tetragonal BMn2 was studied in revTPSS (remark: in its own antiferromagnetic order), where its net spin moment equals 0.00 Bohr magnetons per atom.
C16 NiZr2 in I4/mcm was studied in r2SCANh, where its net spin moment equals 0.00 Bohr magnetons per atom.